DFT results

a-InGaZnO4 (cooling rate 270 K/ps), O atom (bonded to 2 In and 1 Zn; to 3 In and 1 Zn without the defect; 2.70 Å from the defect) at an O vacancy holding one H (charge -1; as H on metal; the missing O was bonded to 2 In, 1 Ga and 1 Zn; nearest metals Zn at 1.8 Å, In at 1.8 Å, Ga at 1.9 Å, In at 2.7 Å and Ga at 3.3 Å)
functional: DFT (r2SCAN)
remark: such values missed their lab check; a learned potential made the glass; it may ionize in a larger cell; metals trap two of the electrons, and in HSE06 such forms are almost never as stable as charge +1; includes a lasting rearrangement of the glass; the sign means little, as η is near 1
¹⁷O quadrupole coupling C_Q (eQV_zz/h): 4.32 MHz
asymmetry parameter of the nuclear quadrupole interaction: 0.92